ScMo2O6 (P42/mnm), no spin | r2SCAN meta-GGA | D(EF): 0.286 per eV per atom